Computed values

Task: estimate the r²SCAN+U result for MnVO2 (space group R-3m).
Answer: energy gain ΔE of the spin-spiral (SS) state vs. the lowest collinear state 0.0 meV per magnetic atom, magnitude of the spin-spiral wave vector q 0 ° per nm and angle away from parallel or antiparallel alignment for the spiral's nearest rotating spins 0.00 °

Q: What does r²SCAN+U give for Mg4VO5 (space group C2/m)?
A: The energy gain ΔE of the spin-spiral (SS) state vs. the lowest collinear state is 0.0 meV per magnetic atom, the angle away from parallel or antiparallel alignment for the spiral's nearest rotating spins is 0.00 ° and the magnitude of the spin-spiral wave vector q is 0 ° per nm.

Q: What does r²SCAN+U give for MnFeIn2O6 (space group P-6m2)?
A: The energy gain ΔE of the spin-spiral (SS) state vs. the lowest collinear state is 9.2 meV per magnetic atom, the magnitude of the spin-spiral wave vector q is 712 ° per nm, the modulation period of the spiral spin structure is 5 Å and the angle away from parallel or antiparallel alignment for the spiral's nearest rotating spins is 60 °.

Task: estimate the r²SCAN+U result for AgNiFeSnO5 (space group Pmn21).
Answer: energy gain ΔE of the spin-spiral (SS) state vs. the lowest collinear state 5.7 meV per magnetic atom, magnitude of the spin-spiral wave vector q 295 ° per nm, modulation period of the spiral spin structure 12 Å and angle away from parallel or antiparallel alignment for the spiral's nearest rotating spins 85 °

Task: estimate the r²SCAN result for Mn2Pd (space group Cmcm).
Answer: energy gain ΔE of the spin-spiral (SS) state vs. the lowest collinear state 0.0 meV per magnetic atom, magnitude of the spin-spiral wave vector q 0 ° per nm, angle away from parallel or antiparallel alignment for the spiral's nearest rotating spins 0.00 ° and fraction of the spin-twist energy cost canceled by competing exchange interactions 15 %